First-principles data

amorphous SiO₂ with 4.1×10¹⁴ OH/cm², reaction O-H* + Cu(hfac)2 → O-Cu(hfac)* + Hhfac (Cu(hfac)2 = bis(hexafluoroacetylacetonato)copper) at a full inhibitor layer of (dimethylamino)trimethylsilane (bound by SiMe3(NMe2) + H* → SiC3H9* + C2H7N; 2.8 per nm²), 1.45 nm² supercell
functional: optB88-vdW//r²SCAN+rVV10
remark: not checked against measurements; one patch of a glass that a learned potential made; the slab has a lower form
transition-state energy referenced to the reactants at infinite separation: 1.04 eV
change in transition-state energy due to the inhibitor (inhibited − uninhibited, most favorable site on each): 1.62 eV
reaction energy from the separated reactants to the adsorbed products: 0.85 eV
reaction energy from the separated reactants to the separated products: 0.60 eV

amorphous HfO2 with 6.7 OH per nm², reaction O-H* + LaCp3 → O-La(C5H5)2* + CpH (LaCp3 = tris(cyclopentadienyl)lanthanum) at a full inhibitor layer of (dimethylamino)trimethylsilane (bound by SiMe3(NMe2) + H* → SiC3H9* + C2H7N; 2.5 per nm²), 1.19 nm² cell
functional: ωB97M-V//r²SCAN+rVV10
remark: not checked against measurements; one patch of a glass that a learned potential made
transition-state energy referenced to the reactants at infinite separation: 0.89 eV
transition-state energy relative to the adsorbed state: 2.19 eV
change in transition-state energy due to the inhibitor (inhibited − uninhibited, most favorable site on each): 2.01 eV
reaction energy from the separated reactants to the adsorbed products: 0.21 eV
reaction energy from the separated reactants to the separated products: -0.41 eV

bare Ru(0001), reaction HfCp2Me2 → C12H15Hf* + H* (by C-H scission; HfCp2Me2 = bis(cyclopentadienyl)dimethylhafnium) at a full inhibitor layer of butanethiol (bound by BuSH → C4H9S* + ½ H2; 5.7 per nm²), 1.57 nm² cell
functional: r²SCAN+rVV10
remark: not checked against measurements; from a constrained structure, not a true saddle; the inhibitors move aside, over an unknown barrier
transition-state energy referenced to the reactants at infinite separation: 4.93 eV
transition-state energy relative to the adsorbed state: 5.48 eV
change in transition-state energy due to the inhibitor (inhibited − uninhibited, most favorable site on each): 6.32 eV

bare W(110), reaction [C6H6N]* + AlCl3 → Cl* + [C6H6N]AlCl2* at a full inhibitor layer of aniline (bound by aniline → C6H6N* + ½ H2; 2.7 per nm²), 1.48 nm² cell
functional: optB88-vdW//r²SCAN+rVV10
remark: not checked against measurements
transition-state energy referenced to the reactants at infinite separation: -0.45 eV
transition-state energy relative to the adsorbed state: 1.28 eV
reaction energy from the separated reactants to the adsorbed products: -1.29 eV